First-principles data

HSE06@PBE gives LiNbO3-type lithium tantalate a calculated band-gap energy of 5.58 eV. In experiments on it, the band gap is 4.8 eV.